According to r2SCAN meta-GGA, Ga$_3$Ir$_2$RhTi$_3$ [P$\bar{6}$2m] has a field gradient Vzz (Ti) of -2.21 ×10²¹ V/m², a field gradient's asymmetry (Ti) of 0.80, a quadrupole coupling size (Ti) of 13.2 MHz, a highest NQR line (Ti) of 2.64 MHz, a field gradient Vzz (Rh) of 11.5 ×10²¹ V/m² and a field gradient's asymmetry (Rh) of 0.00.

At the r2SCAN meta-GGA level, GaPt$_2$Zr$_2$ [C2/c] shows a field gradient Vzz (Zr) of 3.24 ×10²¹ V/m², a field gradient's asymmetry (Zr) of 0.41, a quadrupole coupling size (Zr) of 13.8 MHz, a highest NQR line (Zr) of 4.01 MHz, a field gradient Vzz (Ga) of -2.00 ×10²¹ V/m² and a field gradient's asymmetry (Ga) of 0.46.

At the r2SCAN meta-GGA level, Sn$_2$Cu$_6$Ba [P4/mmm] shows a field gradient Vzz (Ba) of -0.25 ×10²¹ V/m², a field gradient's asymmetry (Ba) of 0.00, a quadrupole coupling size (Ba) of 1.44 MHz, a highest NQR line (Ba) of 0.721 MHz, a field gradient Vzz (Sn) of 11.2 ×10²¹ V/m² and a field gradient's asymmetry (Sn) of 0.00.

According to r2SCAN meta-GGA, Zn$_4$AgSc$_5$ [P4/mmm] has a field gradient Vzz (Ag) of -1.76 ×10²¹ V/m² and a field gradient's asymmetry (Ag) of 0.00.

At the r2SCAN meta-GGA level, RhRu$_2$V [P4/mmm] shows a field gradient Vzz (V) of -0.53 ×10²¹ V/m², a field gradient's asymmetry (V) of 0.00, a quadrupole coupling size (V) of 0.672 MHz, a highest NQR line (V) of 0.144 MHz, a field gradient Vzz (Ru) of -1.08 ×10²¹ V/m² and a field gradient's asymmetry (Ru) of 0.77.

According to r²SCAN+U, MnMgCaCl$_6$ [P4$_2$nm] has a field gradient Vzz (Ca) of -0.78 ×10²¹ V/m², a field gradient's asymmetry (Ca) of 0.34, a quadrupole coupling size (Ca) of 0.765 MHz, a highest NQR line (Ca) of 0.162 MHz, a field gradient Vzz (Mg) of 0.43 ×10²¹ V/m² and a field gradient's asymmetry (Mg) of 0.65.

At the r2SCAN meta-GGA level, GaIr$_3$La$_4$ [Pmm2] shows a field gradient Vzz (Ga) of 8.47 ×10²¹ V/m², a field gradient's asymmetry (Ga) of 0.19, a quadrupole coupling size (Ga) of 35.0 MHz and a highest NQR line (Ga) of 17.6 MHz.

According to r2SCAN meta-GGA, Ta$_2$Ba$_3$N$_5$F$_2$ [I4/mmm] has a field gradient Vzz (Ta) of 45.2 ×10²¹ V/m², a field gradient's asymmetry (Ta) of 0.00, a quadrupole coupling size (Ta) of 3466 MHz, a highest NQR line (Ta) of 743 MHz, a field gradient Vzz (F) of -0.28 ×10²¹ V/m² and a field gradient's asymmetry (F) of 0.00.

At the r²SCAN+rVV10 level, Ba3Sn2Sb4 [C2/m] shows a field gradient Vzz (Sn) of -8.22 ×10²¹ V/m² and a field gradient's asymmetry (Sn) of 0.25.

According to r2SCAN meta-GGA, AlCr$_3$V [Cm] has a field gradient Vzz (V) of 2.69 ×10²¹ V/m², a field gradient's asymmetry (V) of 0.31, a quadrupole coupling size (V) of 3.38 MHz, a highest NQR line (V) of 0.717 MHz, a field gradient Vzz (Al) of 0.97 ×10²¹ V/m² and a field gradient's asymmetry (Al) of 0.51.

According to r2SCAN meta-GGA, Zn$_7$Ru [Fm$\bar{3}$m] has a field gradient Vzz (Ru) of 0.00 ×10²¹ V/m².

According to r²SCAN+U, Pu$_3$MnTl$_4$O$_{12}$ [Im$\bar{3}$m] has a field gradient Vzz (Tl) of 2.48 ×10²¹ V/m², a field gradient's asymmetry (Tl) of 0.13, a field gradient Vzz (Mn) of -0.094 ×10²¹ V/m², a field gradient's asymmetry (Mn) of 0.00, a quadrupole coupling size (Mn) of 0.750 MHz and a highest NQR line (Mn) of 0.225 MHz.